Simulation summary

According to LAK, NbRuO4 (space group Cmmm, No. 65) ((100) in-plane biaxial strain of +2.4%) has a magnetic moment per atom of 0.17 μB per atom.
At the DFT (PBE) level, double perovskite InAgCs2Br6 (pressure: 1.5 GPa) shows a minimum optical phonon frequency ω_min at the Γ point (imaginary modes negative) of 11.07 1/cm.
At the DFT-LDA level, Na2H2OS (space group Pm, No. 6) (+0.8% uniaxial deformation along [001]) shows a volume of 13.0 Å³/atom.
At the DFT (PBEsol) level, ZnLi (space group Pm-3m) shows a bulk modulus B of 41 GPa.
At the DFT-LDA level, AlBN2 (space group P-4m2) (-3.6% biaxial strain in the (001) plane, other dimensions held) shows an εs of 9.0.
According to DFT-LDA, PdCoMn2 (space group P4/mmm, No. 123) (+2% uniaxial deformation along [001]) has a density of electronic states g(E) within roughly 0.2 eV on either side of the Fermi level of 0.803 states/eV per atom, an average Fermi velocity of 2.879 10⁵ m/s, a spin polarization around the Fermi energy of 31.50 % and a maximum local spin moment of 3.236 μB.
At the GFN1-xTB (tight binding) level, B2NP (space group P-6m2, No. 187) (remark: doubtful: it relaxed to a cell whose proportions differ from the given one's by over 8%; without LO-TO splitting) shows a highest optical phonon frequency at Γ of 1362 1/cm.
At the DFT (PBE) level, SnCuO2 (space group Pm) shows a volume of 13.7 Å³/atom.